Computed values

PBEsol on r2SCAN geometries predicts that interstitial Ge diffusion in NbB₂ in P6/mmm (remark: not checked against measurements) has an energy of the true interstitial relative to the lowest-energy configuration, in which it occupies a host site of 3.16 eV.